Simulation summary

* Sc2V2O7 [C2/m, monoclinic]: LAK maximum site-projected spin moment 1.040 Bohr magnetons
* Ru2Si [Pnma]: SG4 DOS within ~0.4 eV of EF 0.794 states/eV per atom
* Pd4AgO8 [C2/m], (110) surface, 10.4 Å film: HSE06 hybrid DFT work function Φ 6.93 eV
* calcia, Ge replacing O (Ge_O), x_Ge = 6.25%: TM net magnetic moment of the simulation cell (spin only) 2 Bohr magnetons, maximum site-projected spin moment 0.699 Bohr magnetons
* CoNi2Cu3Al6 [Cmmm, orthorhombic], Cd replacing Al (Cd_Al) (8-fold site), x_Cd = 4.17%: HSE06 hybrid DFT DOS within ~0.4 eV of EF 0.212 states/eV per atom, near-EF spin polarization -7.94 %, net magnetic moment of the simulation cell (spin only) 4.262 Bohr magnetons, maximum site-projected spin moment 1.368 Bohr magnetons
* K8Na3LiP4 [Imm2, orthorhombic]: PET-OMat-S+D3(BJ) (machine-learned potential) formation enthalpy -0.34 eV per atom
* Ag2B2MnO6 [R-3, rhombohedral]: r2SCAN meta-GGA maximum site-projected spin moment 2.867 Bohr magnetons
* CdHg4Se2Te3 [I-4m2, tetragonal], (100) slab, slab thickness = 4.5 Å: HSEsol (remark: doubtful: it includes the strain energy of another functional's geometry) surface energy per unit area 0.17 J/m²
* Cu8Zn2GaGe [P-1, triclinic]: optPBE-vdW DOS within ~0.4 eV of EF 0.265 states/eV per atom
* copper, Mo substitutional (Mo_Cu), 1 in every 27 substituted: OFR2 DOS within ~0.4 eV of EF 0.473 states/eV per atom, near-EF spin polarization -0.11 %, maximum site-projected spin moment 1.050 Bohr magnetons
* ScZr5Ru4 [P4/mmm], (110) surface, 9.2 Å film: r²SCAN+rVV10 surface energy per unit area 2.10 J/m²
* AgCrP2S6 [P2/c], sheet, 2 layers: rVV10 (remark: not the ground state) cleavage energy 0.35 J/m²
* La2Pd6Al [R-3m], (0001) surface, 11.6 Å film: GGA-PBEsol work function Φ 4.34 eV
* In3AlAs2Sb2 [R3m, rhombohedral]: r2SCAN meta-GGA formation enthalpy -0.28 eV per atom
* Au4CuGa [Cmmm], (010) surface, 16.3 Å film: r²SCAN+D3(BJ)-ATM DOS within ~0.2 eV of EF 0.266 states/eV per atom
* full-Heusler ScPd2Sn, (110) slab, slab thickness = 6.9 Å: GGA-PBEsol work function Φ 4.02 eV
* Nb6Mo6Pb2SiGe [R3, rhombohedral]: HSE06 hybrid DFT formation enthalpy -0.12 eV per atom
* La2Ir5B4 [Fmmm, orthorhombic], neutral missing B atom (v_B), 33-atom simulation cell, with respect to the elemental phases: r²SCAN+SOC (remark: doubtful: it includes the strain energy of another functional's geometry) E_f 1.08 eV
* ordered NbW0.5Mo1.5 [Cmmm, orthorhombic]: HSE06 hybrid DFT DOS within ~0.4 eV of EF 0.455 states/eV per atom
* Ti2Ta2AlC3 [P3m1, trigonal]: r²SCAN+SOC DOS within ~0.4 eV of EF 0.272 states/eV per atom
* BiSb5Se6Te3 [Cm], sheet, 1 layer: rMS-RPBEl ionization potential (IP) 5.36 eV
* VB3 [R-3m]: GGA-PBEsol DOS within ~0.2 eV of EF 0.163 states/eV per atom, shear modulus (VRH average) 231.8 GPa, Hill-averaged Young's modulus 544.9 GPa, C11 585.8 GPa, C12 96.99 GPa, C13 119.2 GPa
* Mg2Co3Ga [R-3m, rhombohedral], neutral missing Co atom (v_Co), 24-atom simulation cell, with respect to the elemental phases: GGA-PBEsol E_f 1.25 eV
* NiAu2In [P4/mmm, tetragonal], neutral antisite Ni on the In sublattice (Ni_In), periodic cell with 32 atoms: optPBE-vdW DOS within ~0.4 eV of EF 0.525 states/eV per atom